Calculated properties

ThNiSi(1 1 0) surface (No. 109), t_film = 5.7 Å by PBEsol => WF 3.6 eV
AcFI₂, tellurium on the iodine site (TeI) in a sheet, site fraction 1/18 by r2SCAN => WF 6.1 eV
Y₃Au₂Ag₃(101̄0) surface (No. 189), t_film = 19.1 Å by WC => WF 3.0 eV
Ti₄AuC₂As(112̄0) surface (No. 187), t_film = 6.2 Å by HSE06 => WF 3.8 eV